HCHO adsorbed on Rh(111) precovered with 6.0 Cl per nm², 1.01 nm² cell | rev-vdW-DF2 | d_min(O–Rh), adsorbate O to surface Rh: 2.12 Å | d(C–H) in the adsorbate: 1.10 Å | d(C–O) in the adsorbate: 1.23 Å